{"compound": "Ca2Ge(001) with a LaCuOS(101) overlayer", "method": "r2SCAN+rVV10", "work of separation (WoS) [J m-2]": 1.16, "minimum atom–atom distance between film and substrate [Å]": 2.23, "dipole-induced potential shift at the interface [eV]": 0.720}
{"compound": "cubic CdSe(110) with a TmAu(110) overlayer", "method": "r2SCAN+rVV10", "remark": "this method failed a lab check: work of separation", "work of separation (WoS) [J m-2]": 1.52}
{"compound": "SnS2(0001) with an Al(111) overlayer, coincidence cell 2", "method": "r2SCAN+rVV10", "remark": "this method failed a lab check: work of separation", "work of separation (WoS) [J m-2]": 1.36}
{"compound": "TiN(001) on Ti-ended Ti3AlC2(0001) (312 MAX structure)", "method": "r2SCAN+rVV10", "interfacial cleavage energy [J m-2]": 2.83, "adhesion work (no more than twice the surface energy of the metal) [J m-2]": 2.83, "equilibrium wetting angle θeq [deg]": 53.9, "interlayer distance at the interface [Å]": 2.15}
{"compound": "GeSb2Te4(0001) with a Ge2Sb2Te5(0001) overlayer", "method": "r2SCAN+rVV10", "work of separation (WoS) [J m-2]": 0.342, "minimum atom–atom distance between film and substrate [Å]": 3.89, "dipole-induced potential shift at the interface [eV]": -0.00888}
{"compound": "P63/mmc AuSn(10-11) on P63/mmc Er(0001)", "method": "r2SCAN+rVV10", "work of separation (WoS) [J m-2]": 3.07, "minimum atom–atom distance between film and substrate [Å]": 2.80, "work function of AuSn minus that of Er [eV]": 1.24}
{"compound": "Ti2AlC(0001) with a Ni2Si(001) overlayer", "method": "r2SCAN+rVV10", "work of separation (WoS) [J m-2]": 4.52, "minimum atom–atom distance between film and substrate [Å]": 2.28, "work function of Ni2Si minus that of Ti2AlC [eV]": -0.174}
{"compound": "perovskite CaSnO3(010) with an AgCuS(010) overlayer", "method": "r2SCAN+rVV10", "work of separation (WoS) [J m-2]": 0.929, "minimum atom–atom distance between film and substrate [Å]": 2.18, "dipole-induced potential shift at the interface [eV]": 0.703}
{"compound": "Pb(001)/Ti-terminated Ti2SnC(0001) (211 MAX structure) interface", "method": "r2SCAN+rVV10", "interfacial cleavage energy [J m-2]": 2.60, "adhesion work (no more than twice the surface energy of the metal) [J m-2]": 0.933, "equilibrium wetting angle θeq [deg]": 0, "interlayer distance at the interface [Å]": 2.38}
{"compound": "La2O2Te(103) with a BaZnF4(010) overlayer", "method": "r2SCAN+rVV10", "work of separation (WoS) [J m-2]": 0.566, "minimum atom–atom distance between film and substrate [Å]": 2.61, "dipole-induced potential shift at the interface [eV]": -0.607}
{"compound": "MoN(10-10) with a Sr2Nb5O9(001) overlayer", "method": "r2SCAN+rVV10", "work of separation (WoS) [J m-2]": 2.25, "minimum atom–atom distance between film and substrate [Å]": 2.02, "work function of Sr2Nb5O9 minus that of MoN [eV]": -1.79}
{"compound": "Nb(111) with a Mg(0001) overlayer, coincidence cell 4", "method": "r2SCAN+rVV10", "work of separation (WoS) [J m-2]": 2.40, "minimum atom–atom distance between film and substrate [Å]": 2.87, "work function of Mg minus that of Nb [eV]": -0.0839}
{"compound": "Bi2SiO5(110) with a Pt(110) overlayer", "method": "r2SCAN+rVV10", "remark": "this method failed a lab check: work of separation", "work of separation (WoS) [J m-2]": 1.27}
{"compound": "ZnCN2(110) with a HfSe2(0001) overlayer", "method": "r2SCAN+rVV10", "work of separation (WoS) [J m-2]": 0.276, "minimum atom–atom distance between film and substrate [Å]": 2.97, "dipole-induced potential shift at the interface [eV]": -0.403}
{"compound": "K3Sb(10-10) with a tetragonal ZrO2(101) overlayer", "method": "r2SCAN+rVV10", "work of separation (WoS) [J m-2]": 0.562, "minimum atom–atom distance between film and substrate [Å]": 2.62, "dipole-induced potential shift at the interface [eV]": 1.86}
{"compound": "Fddd RuGa2(111) on P-3m1 Mg3Nb6O11(10-10)", "method": "r2SCAN+rVV10", "work of separation (WoS) [J m-2]": 1.77, "minimum atom–atom distance between film and substrate [Å]": 1.92, "dipole-induced potential shift at the interface [eV]": 0.574}
{"compound": "SrTiO3(100) with a Rb2O(110) overlayer, coincidence cell 3", "method": "r2SCAN+rVV10", "work of separation (WoS) [J m-2]": 2.11, "minimum atom–atom distance between film and substrate [Å]": 1.80, "dipole-induced potential shift at the interface [eV]": -3.48}
{"compound": "AlAs(110) with an AgCoO2(10-10) overlayer", "method": "r2SCAN+rVV10", "work of separation (WoS) [J m-2]": 1.22, "minimum atom–atom distance between film and substrate [Å]": 1.80, "dipole-induced potential shift at the interface [eV]": -0.0794}
{"compound": "CaO(100) with an YGe(111) overlayer", "method": "r2SCAN+rVV10", "remark": "this method failed a lab check: work of separation", "work of separation (WoS) [J m-2]": 0.871}
{"compound": "NbB2(0001) with a ZrSiSe(001) overlayer", "method": "r2SCAN+rVV10", "work of separation (WoS) [J m-2]": 2.33, "minimum atom–atom distance between film and substrate [Å]": 2.51, "work function of ZrSiSe minus that of NbB2 [eV]": 0.319}
{"compound": "HgCdO2(11-1) with a Th3N4(0001) overlayer", "method": "r2SCAN+rVV10", "work of separation (WoS) [J m-2]": 1.18, "minimum atom–atom distance between film and substrate [Å]": 2.26, "dipole-induced potential shift at the interface [eV]": -0.0741}
{"compound": "SiGe(110) with a Cs2O(10-14) overlayer, coincidence cell 2", "method": "r2SCAN+rVV10", "work of separation (WoS) [J m-2]": 0.864, "minimum atom–atom distance between film and substrate [Å]": 1.60, "dipole-induced potential shift at the interface [eV]": -2.83}
{"compound": "Ge(111) with a K2PtS2(011) overlayer", "method": "r2SCAN+rVV10", "work of separation (WoS) [J m-2]": 0.580, "minimum atom–atom distance between film and substrate [Å]": 2.52, "dipole-induced potential shift at the interface [eV]": -2.97}
{"compound": "Rh(111) on BaO-ended BaTiO3(001) (cubic perovskite structure)", "method": "r2SCAN+rVV10", "remark": "this method failed a lab check: a work of adhesion's change between two substrates", "interfacial cleavage energy [J m-2]": 0.770, "adhesion work (no more than twice the surface energy of the metal) [J m-2]": 0.771, "equilibrium wetting angle θeq [deg]": 135}
{"compound": "rhombohedral InSe(0001) with a TiN(100) overlayer", "method": "r2SCAN+rVV10", "remark": "this method failed a lab check: work of separation", "work of separation (WoS) [J m-2]": 0.520}
{"compound": "Ba2Nb5O9(001) with a VN(100) overlayer", "method": "r2SCAN+rVV10", "work of separation (WoS) [J m-2]": 2.27, "minimum atom–atom distance between film and substrate [Å]": 2.14, "work function of VN minus that of Ba2Nb5O9 [eV]": 0.626}
{"compound": "SrO(100) with a ZrS(001) overlayer, coincidence cell 2", "method": "r2SCAN+rVV10", "remark": "this method failed a lab check: work of separation", "work of separation (WoS) [J m-2]": 0.433}
{"compound": "In2S3(001) with a hexagonal GaN(11-20) overlayer", "method": "r2SCAN+rVV10", "work of separation (WoS) [J m-2]": 1.46, "minimum atom–atom distance between film and substrate [Å]": 2.17, "dipole-induced potential shift at the interface [eV]": 0.313}
{"compound": "BAs(110) with a tetragonal MoO2(100) overlayer", "method": "r2SCAN+rVV10", "remark": "this method failed a lab check: work of separation", "work of separation (WoS) [J m-2]": 1.35}
{"compound": "Ge(110) with a KHoS2(10-14) overlayer", "method": "r2SCAN+rVV10", "work of separation (WoS) [J m-2]": 0.592, "minimum atom–atom distance between film and substrate [Å]": 2.45, "dipole-induced potential shift at the interface [eV]": -1.45}
{"compound": "CuInTe2(001) with a PtAs2(100) overlayer", "method": "r2SCAN+rVV10", "work of separation (WoS) [J m-2]": 1.07, "minimum atom–atom distance between film and substrate [Å]": 2.30, "dipole-induced potential shift at the interface [eV]": -0.397}
{"compound": "PbZrO3(011) with a Cu2MgSiS4(010) overlayer", "method": "r2SCAN+rVV10", "work of separation (WoS) [J m-2]": 0.599, "minimum atom–atom distance between film and substrate [Å]": 1.89, "dipole-induced potential shift at the interface [eV]": 0.877}